First-principles data

With r2SCAN, we obtain for N_O accompanied by added H near the interface of an a-SiO2 layer on a-InGaZnO4 (model #2) (at a depth of 1.8 Å in amorphous SiO2 from interface 1) (remark: one site in one model; one charge is only metastable; the passivant doesn't stay bonded at the defect; the same calculation in HSE06 missed its lab check) a defect level (+3/+2) above EV of a-InGaZnO4 of -0.22 eV, a defect level (+2/0) above EV of a-InGaZnO4 of -0.13 eV and a defect level (+1/0) above EV of a-InGaZnO4 of -0.32 eV.